First-principles data

Crystal  Space group  Functional  Bulk modulus [GPa]
HfN2V  #187  SevenNet-0 (machine-learned potential)  254